{"formula": "Re6TlSe8Cl3", "sg": "P-1", "xc": "r²SCAN+rVV10", "ΔEf [eV per atom]": -0.67}
{"formula": "Cu3P2O8", "sg": "P-1", "xc": "r²SCAN", "ΔEf [eV per atom]": -1.67, "observed": "formation enthalpy -2231.4 kJ/mol (298 K)"}
{"formula": "Nb4BaO11", "sg": "P6_322", "xc": "r²SCAN", "ΔEf [eV per atom]": -3.00}
{"formula": "Ti2GeO6", "sg": "Ibam", "xc": "r²SCAN+rVV10", "ΔEf [eV per atom]": -2.72}